DFT results

At the r2SCAN meta-GGA level, a neutral In vacancy (site 6 of 8) in In8As3Sb5 (R3m) (48-atom cell) (remark: doubtful) shows a net spin magnetisation per cell of 0.376 μB and a largest on-site spin moment of 0.060 μB.
At the r²SCAN+D3(BJ) level, a sheet of GeSeTe (C2/m) (2 layers) shows a nearest-neighbor distance averaged over all atoms of 2.475 Å, a thickness d from the bottommost to the topmost atom of 13.04 Å and a mean interlayer spacing ⟨d⟩ of 7.345 Å.
At the r²SCAN+rVV10 level, B$_{O}$ (site 1 of 3) in γ-Ti$_3$O$_5$ (C2/c) (1/20 substitution) (remark: doubtful: it includes the strain energy of another functional's geometry) shows a substitution energy E$_{sub}$ of 6.64 eV.
According to DFT-LDA, V$_{Mn}^{0}$ in triclinic KMnCl$_3$ (P-1) (30-atom cell, chemical potentials of the pure elements) (remark: doubtful: it includes the strain energy of another functional's geometry) has a defect formation enthalpy ΔH$_f$ of 2.03 eV.
According to HSE06 hybrid DFT, a neutral Rh-on-P antisite in LaRh2P2 (P3221) (30-atom cell, from the pure elements) (remark: doubtful: it includes the strain energy of another functional's geometry) has a defect formation enthalpy ΔH$_f$ of 1.97 eV.
According to DFT (PBEsol), the tetragonal Ti$_4$FeRh (110) surface (P4/mmm) (6.4 Å slab) has a vacuum work function of 4.16 eV.
At the EAM (force field) level, the (0001) surface of Ta3W (R-3m) (5.6 Å film) shows a surface energy per unit area of 2.71 J/m².
At the DFT (PBEsol) level, a neutral Cr-on-W antisite in WCrB (Pnma) (24-atom cell, from the pure elements) shows a defect formation enthalpy ΔH$_f$ of 0.40 eV.
At the vdW-DF2 level, Bi substituting for Co in Heusler NbCo2Al (Fm-3m) (1 in 16) (remark: doubtful: it includes the strain energy of another functional's geometry) shows a substitution energy E$_{sub}$ of 5.25 eV.
At the HSE06 hybrid DFT level, V$_{Pb}^{0}$ (site 2 of 2) in trigonal TaFe$_2$Pb$_3$O$_9$ (P-3m1) (30-atom cell, chemical potentials of the pure elements) (remark: doubtful: it includes the strain energy of another functional's geometry) shows a defect formation enthalpy ΔH$_f$ of 4.25 eV.
At the r2SCAN meta-GGA level, orthorhombic ordered InP$_{0.125}$As$_{0.875}$ (Pmm2) shows a cell length a of 4.305 Å, a unit-cell parameter b of 8.611 Å and a unit-cell parameter c of 12.14 Å.
According to rev-vdW-DF2, a nanosheet of monoclinic WMo$_4$S$_5$Se$_5$ (Cm) (thickness of 2 layers) (remark: doubtful) has a VBM depth below vacuum of 5.61 eV.
At the r2SCAN meta-GGA level, the (0001) surface of HfSi2 (P6222) (11.3 Å film) shows a nearest-neighbor distance averaged over all atoms of 2.605 Å, a geometric slab thickness excluding atomic radii of 9.085 Å and a closest atom–atom distance of 2.549 Å.
At the r2SCAN meta-GGA level, orthorhombic Si$_4$C (Imm2) shows a DOS within ~0.4 eV of E$_F$ of 0.054 states/eV per atom.
According to DFT (PBEsol), tetragonal AgCd$_2$AlSe$_4$ (I-42m) has an electron effective mass m* of 0.09 m_e.
At the DFT-LDA level, Ta$_{W}$ (next to 6 Te) in trigonal ordered WS$_{0.5}$Te$_{1.5}$ (P-3m1) (1/12 substitution) (remark: doubtful) shows a net spin magnetisation per cell of 0.001 μB and a largest on-site spin moment of 0.000 μB.
According to BEEF-vdW, the rhombohedral ordered In$_{0.5}$Al$_{0.5}$Te (11-20) surface (R3m) (8.1 Å slab) has a conduction band minimum below the vacuum level of 4.77 eV.
At the r²SCAN+D3(BJ) level, a neutral Se vacancy (site 1 of 4) in Pt2SSe2Te (Pm) (24-atom cell) shows a DOS within ~0.4 eV of E$_F$ of 0.296 states/eV per atom.
According to MACE-MPA-0 (machine-learned potential), a neutral Ga-on-Al antisite in InGa2AlP4 (Pmm2) (32-atom cell, from the pure elements) has a defect formation enthalpy ΔH$_f$ of 0.43 eV.
According to DFT (PBEsol), the (10-10) surface of CaAgBi (P63mc) (16.7 Å film) has a surface energy per unit area of 0.89 J/m².
At the HISS level, the monoclinic AgGaOS (001) surface (P2$_1$/c) (11.6 Å slab) shows a theoretical E$_g$ (direct) of 3.296 eV.
According to HSE12s, the tetragonal TaMoN (110) surface (P4/nmm) (8.7 Å slab) has a vacuum work function of 3.73 eV.
According to r2SCAN meta-GGA, CaMg2InO (P4/mmm) has a theoretical band-gap energy of 0.00 eV.
At the DFT (PBEsol) level, hexagonal Pt$_2$Pd$_7$ (P-62m) shows a lowest Γ-point phonon frequency excluding acoustic modes (imaginary reported as negative) of -26.00 cm^-1.
At the PET-OMAD-S (machine-learned potential) level, trigonal Cd$_5$HgTe$_6$ (P31m) shows a shear sound speed (polycrystalline) of 1.432 km/s and an elastic-constant Debye temperature T$_D$ of 147.7 K.
According to HSE06 hybrid DFT, Se$_{O}$ (next to 3 Cd and 1 Zn) in rhombohedral ordered Cd$_{0.5}$Zn$_{0.5}$O (R3m) (1/16 substitution) has a theoretical maximum bandgap in the neighbourhood of the Fermi energy of 0.527 eV and a theoretical energy of the lowest unoccupied state relative to the highest occupied state of 0.527 eV.
According to HSE12s, the (11-20) surface of Ca4N2ClI (R-3m) (9.2 Å film) has a VBM depth below vacuum of 3.74 eV.
At the DD-r²SCANH level, Li$_{i}^{0}$ in trigonal BaVAsO$_6$ (P312) (supercell of 27 atoms) shows a theoretical maximum bandgap in the neighbourhood of the Fermi energy of 1.881 eV, a theoretical energy of the lowest unoccupied state relative to the highest occupied state of 0.000 eV, a net spin magnetisation per cell of 1 μB and a largest on-site spin moment of 0.346 μB.
At the PET-OMat-S (machine-learned potential) level, orthorhombic La$_2$Pd$_2$Pt$_2$AgGa$_3$ (I2$_1$2$_1$2$_1$) shows an arithmetic mean of the Voigt and Reuss shear moduli of 17.40 GPa, a Hill-averaged Young's modulus of 49.26 GPa, a max. Γ phonon freq. (computed cell) of 235.4 cm^-1, a La$_2$Pd$_4$AgGa$_3$–La$_2$Pt$_4$AgGa$_3$ mixing energy (P-4m2 endmembers as reference) of -6.049 meV/atom, a Poisson's ratio (Hill) of 0.415 and a polycrystalline longitudinal elastic wave velocity v$_l$ of 3.493 km/s.
According to r2SCAN meta-GGA, the tetragonal SrPdSi$_3$ (100) surface (I4mm) (10.7 Å slab) (remark: doubtful) has a DOS within ~0.2 eV of E$_F$ of 0.355 states/eV per atom.
At the PBEsol+SOC level, Cd$_{Si}$ (site 2 of 2) in orthorhombic SiO$_2$ (Ibam) (with 16.7% cadmium) shows a net spin magnetisation per cell of 1.999 μB, a largest on-site spin moment of 0.493 μB and a largest orbital moment magnitude on any atom of 0.007 μB.
According to DFT (PBEsol), hexagonal TaSnSe$_2$ (P6$_3$/mmc) has a lowest Γ-point phonon frequency excluding acoustic modes (imaginary reported as negative) of 12.03 cm^-1.